Computed values

compound; symmetry; case; measured; functional; remark; result
GaTaO4; #216; -; -; r2SCAN+D3(BJ); doubtful; reciprocal of the direction-averaged inverse hole effective mass 3.532 m0
Zr4Ag; I4/mmm; -; -; r2SCAN+SOC; -; density of states within about 0.2 eV of the Fermi energy 0.888 states/eV per atom
Zr4TiZn; #123; -; -; PBEsol+DMFT; -; "largest long-lived d-shell local moment in the paramagnetic state 0.230 μB; largest equal-time local magnetic moment of any d shell 1.663 μB; quasi-particle mass in units of the bare band mass 1.056"
MnNiGa; #194; -; -; PBEsol; without LO-TO splitting; ω_max(Γ) 297 cm^-1
InPd2Cu; Fm-3m; -; -; RPA@r2SCAN; -; E_f -0.48 eV atom⁻¹
Ag2HgSiO4; #121; -; -; PBEsol; -; lowest zone-center optical phonon frequency (negative if imaginary) -34.01 cm^-1
Pd3TeS5; #8; -; -; r2SCAN+D3(BJ); -; mean atomic volume 19.0 Å³/atom
Fe3Ge; Pm-3m; -3% uniaxial strain along [111], other dimensions held; -; BEEF-vdW; without LO-TO splitting; ω_max(Γ) 299 cm^-1
Au2CrO2; P-3m1; +1% biaxial strain in the (0001) plane; -; LDA; doubtful: the k-mesh, or the interpolation on it, may be too coarse; total magnetic moment per atom 0.54 μB per atom
CaMg2P2; #164; [0001] axis strained uniaxially by -3.6%; -; PET-OMat-S (machine-learned potential); -; "lowest zone-center optical phonon frequency (negative if imaginary) 163.4 cm^-1; Tr(κ_L)/3 at 300 K 7.582 W/(m K); κ_L perpendicular to c at 300 K 7.591 W/(m K); lattice thermal conductivity κ_L along c at 300 K 7.564 W/(m K); average lattice thermal conductivity of the isotopically pure crystal at 300 K 7.743 W/(m K)"
Ni3N; P-6m2; -; -; r2SCAN; -; lowest zone-center optical phonon frequency (negative if imaginary) 106.6 cm^-1
ScPt2Si2; #12; -; -; r2SCAN; -; Sc-site bond length averaged over the 18 nearest neighbours 3.216 Å
Li2SrSe2; #164; -; -; r2SCAN+rVV10; -; calculated bandgap energy 3.35 eV
BaSr3H4As4; Imm2; -; -; MS-PBEl; -; reciprocal of the direction-averaged inverse hole effective mass 0.545 m0
LaIrPoO6; #149; -; -; PBEsol; doubtful: the gap is so narrow that the bands may be crossed or inverted; calculated bandgap energy 0.08 eV
Pb4Zn2Se5Te; #164; -; -; PBEsol; -; E_f -0.43 eV atom⁻¹
InGa3PSbAs2; #25; -; -; HISS; doubtful; conduction-band effective mass 0.08 m0
MgAuCu2; #139; -; -; PBEsol; -; resistivity ρ at 300 K 4.0 μΩ cm
rhombohedral BaTiO3; -; -; BaTiO3 (P4mm): smallest direct gap = 3.05 eV (298 K, optical absorption); evGW0@r2SCAN; -; calculated E_g (direct) 4.667 eV
NiGaGe; P4/nmm; -; -; r2SCAN; -; "density of states within about 0.4 eV of the Fermi energy 0.347 states/eV per atom; maximum zone-centre vibrational frequency of the computational cell 271.9 cm^-1"
Ag2CdGeSe2Te2; C2; -1% uniaxial strain along [010]; -; PBEsol; without LO-TO splitting; ω_max(Γ) 249 cm^-1
Ga4BAs5; R3m; -; -; MACE-MPA-0 (machine-learned potential); -; incompressibility 71 GPa
Ti3TaZn2; P-3m1; on the lattice of Ti3TaSn2; -; r2SCAN; doubtful; "ab-plane electron-phonon resistivity at 300 K 258.2 μΩ cm; phonon-limited resistivity along the c axis at 300 K 183.0 μΩ cm; λ 1.297; electronic mean free path at T = 300 K 0.746 nm"
CaAl2Te4; Cccm; -; -; r2SCAN; -; ε_s 13.5